{"formula": "ordered W0.25Mo0.75O3", "case": "2D sheet, -2% biaxial strain in its plane", "xc": "DFT (r2SCAN)", "harmonic mean of the directional hole effective masses [m0]": 1.140, "mean in-plane stress (σ_xx + σ_yy)/2 (negative in compression) [N/m]": -4.660}
{"formula": "Ge2ZrSiO6", "sg": "Amm2", "xc": "DFT (PBEsol)", "harmonic mean of the directional hole effective masses [m0]": 0.847}
{"formula": "PtSn2S5Se", "sg": "P3m1", "case": "+0.5% uniaxial strain along [0001]", "xc": "PBE+D3(BJ)", "remark": "doubtful", "harmonic mean of the directional hole effective masses [m0]": 1.126}
{"formula": "ordered Sc0.25Ga0.5Al0.25N", "sg": "P3m1", "xc": "WC", "harmonic mean of the directional hole effective masses [m0]": 0.570}
{"formula": "ordered Ge0.25Si0.75O2", "sg": "Pmmm", "case": "-1.5% uniaxial strain along [001], other dimensions held", "xc": "DFT (PBEsol)", "harmonic mean of the directional hole effective masses [m0]": 1.221, "energy relative to the unstrained structure [meV/atom]": 3.752, "uniaxial stress (+ tensile, − compressive) [GPa]": -9.239}
{"formula": "HfTiO4", "sg": "Pc", "case": "on the lattice of HfZrO4", "xc": "DFT (r2SCAN)", "harmonic mean of the directional hole effective masses [m0]": 2.047}
{"formula": "MoSnNa2O6", "sg": "R-3", "xc": "DFT (PBEsol)", "harmonic mean of the directional hole effective masses [m0]": 3.078}
{"formula": "zeta-Nb2O5", "case": "-0.5% uniaxial strain along [100]", "xc": "DFT (PBEsol)", "harmonic mean of the directional hole effective masses [m0]": 3.521, "energy relative to the unstrained structure [meV/atom]": 0.227, "uniaxial stress (+ tensile, − compressive) [GPa]": -1.129}
{"formula": "Li7AgO4", "sg": "R-3m", "xc": "DFT (PBEsol)", "harmonic mean of the directional hole effective masses [m0]": 2.078}
{"formula": "Cs2SnPbBr3Cl3", "sg": "Pmmm", "xc": "DFT (PBEsol)", "harmonic mean of the directional hole effective masses [m0]": 0.100}
{"formula": "ordered ZnSe0.25Te0.75", "sg": "P3m1", "xc": "DFT (PBEsol)", "harmonic mean of the directional hole effective masses [m0]": 0.211, "arithmetic mean of the Voigt and Reuss shear moduli [GPa]": 24.28, "polycrystalline Young's modulus (Hill) [GPa]": 63.16, "elastic stiffness coefficient c11 [GPa]": 86.87, "elastic stiffness coefficient c12 [GPa]": 39.13}
{"formula": "beta-MgCl2", "sg": "P-3m1", "case": "+1.5% biaxial strain in the (0001) plane, other dimensions held", "xc": "rVV10", "harmonic mean of the directional hole effective masses [m0]": 1.195, "energy relative to the unstrained structure [meV/atom]": 2.796, "average of the two in-plane principal stresses (tension taken as positive) [GPa]": 1.294}